Cu at the bcc W Σ5 (310)[001] symmetric tilt GB (energetically preferred site, 0.79 nm² of boundary area per solute atom) was studied in r2SCAN meta-GGA, where its shortest Cu-W distance from the solute equals 2.55 Å, its Bader charge of the Cu solute equals -0.39 e and its Voronoi volume of the Cu solute equals 16.2 Å³.